r2SCAN meta-GGA gives RaAl<sub>2</sub>As<sub>2</sub>O<sub>7</sub> in R32, no. 155 an electrons per atom (filled shells, Al 3p) of 0.7, a band centre from the valence band top (filled shells, Al 3p) of -3.48 eV, an electrons per atom (filled shells, As 4s) of 1.3, a band centre from the valence band top (filled shells, As 4s) of -6.46 eV, an electrons per atom (filled shells, As 4p) of 1.7 and a band centre from the valence band top (filled shells, As 4p) of -3.45 eV.